DFT results

transition-state theory on PBEsol with r²SCAN+rVV10's prefactor gives one Sb adatom at the A step of Ag(111), the step with a square microfacet (remark: the same calculation in r2SCAN+rVV10 missed its lab check on barriers) a k_terrace per path for hopping (T = 25 °C) of 7.7e+10 s⁻¹.
transition-state theory on r²SCAN+rVV10 with PBEsol's prefactor predicts that a single Zn adatom at an A step (with a square microfacet) of Pd(111) (remark: this method missed its lab check on barriers; the slab's magnetism may be an artefact; only a scale, as the barrier is under 3 kT) has a k_terrace per path for hopping (T = 250 °C) of 1.3e+11 s⁻¹ and a k_terrace per path for hopping (T = 400 °C) of 2.5e+11 s⁻¹.
transition-state theory on r²SCAN+rVV10 predicts that a single Ti adatom at an A step (with a square microfacet) of Ir(111) (remark: this method missed its lab check on barriers) has a k_terrace per path for hopping (T = 25 °C) of 230000 s⁻¹, a k_terrace per path for hopping (T = 100 °C) of 6.5e+06 s⁻¹, a k_terrace per path for hopping (T = 250 °C) of 2.9e+08 s⁻¹ and a k_terrace per path for hopping (T = 400 °C) of 2.4e+09 s⁻¹.
transition-state theory on r²SCAN+rVV10 with PBEsol's prefactor predicts that a single zirconium adatom at the B-type step edge, with its triangular microfacet, on ruthenium (0001) (remark: this method missed its lab check on barriers; the slab's magnetism may be an artefact) has a k_terrace per path for hopping (T = 25 °C) of 840000 s⁻¹, a k_terrace per path for hopping (T = 100 °C) of 1.7e+07 s⁻¹, a k_terrace per path for hopping (T = 250 °C) of 5.4e+08 s⁻¹ and a k_terrace per path for hopping (T = 400 °C) of 3.7e+09 s⁻¹.
transition-state theory on r²SCAN+rVV10 predicts that a single titanium adatom at the B-type step edge, with its triangular microfacet, on gold (111) (remark: this method missed its lab check on barriers; a lower site may have been missed; the adatom is metastable, as it's lower once it enters or rearranges the surface; only a scale, as the barrier is under 3 kT) has a k_terrace per path for hopping (T = 400 °C) of 2.7e+11 s⁻¹.
transition-state theory on r²SCAN+rVV10 with RPBE's prefactor predicts that one Cr adatom at the A step of Co(0001), the step with a square microfacet (remark: this method missed its lab check on barriers; functionals disagree on its spin) has a k_terrace per path for hopping (T = 25 °C) of 5.2e+10 s⁻¹.
transition-state theory on RPBE gives one Fe adatom at the A step of Ni(111), the step with a square microfacet (remark: the same calculation in r2SCAN+rVV10 missed its lab check on barriers) a k_terrace per path for hopping (T = 25 °C) of 8.9e+10 s⁻¹.
transition-state theory on PBEsol with r²SCAN+rVV10's prefactor predicts that a single Ti adatom at an A step (with a square microfacet) of Mg(0001) (remark: the same calculation in r2SCAN+rVV10 missed its lab check on barriers; the adatom is metastable, as it's lower once it enters or rearranges the surface; only a scale, as the barrier is under 3 kT) has a k_terrace per path for hopping (T = 25 °C) of 5.9e+11 s⁻¹, a k_terrace per path for hopping (T = 100 °C) of 7.5e+11 s⁻¹, a k_terrace per path for hopping (T = 250 °C) of 9.8e+11 s⁻¹ and a k_terrace per path for hopping (T = 400 °C) of 1.1e+12 s⁻¹.
transition-state theory on PBEsol predicts that a lone Zn adatom at a step of Ta(110) whose edge runs along a close-packed row (remark: the same calculation in r2SCAN+rVV10 missed its lab check on barriers) has a k_terrace per path for hopping (T = 25 °C) of 5.5e+08 s⁻¹, a k_terrace per path for hopping (T = 100 °C) of 2.6e+09 s⁻¹, a k_terrace per path for hopping (T = 250 °C) of 1.6e+10 s⁻¹ and a k_terrace per path for hopping (T = 400 °C) of 4.2e+10 s⁻¹.
transition-state theory on r²SCAN+rVV10 gives one Nb adatom at the A step of Al(111), the step with a square microfacet (remark: this method missed its lab check on barriers; the adatom is metastable, as it's lower once it enters or rearranges the surface; functionals disagree on its spin) a k_terrace per path for hopping (T = 25 °C) of 1.4e+10 s⁻¹ and a k_terrace per path for hopping (T = 100 °C) of 4e+10 s⁻¹.
transition-state theory on r²SCAN+rVV10 predicts that a lone Fe adatom at a step of W(110) whose edge runs along a close-packed row (remark: this method missed its lab check on barriers; the slab's magnetism may be an artefact) has a k_terrace per path for hopping (T = 25 °C) of 3800 s⁻¹, a k_terrace per path for hopping (T = 100 °C) of 210000 s⁻¹, a k_terrace per path for hopping (T = 250 °C) of 1.9e+07 s⁻¹ and a k_terrace per path for hopping (T = 400 °C) of 2.4e+08 s⁻¹.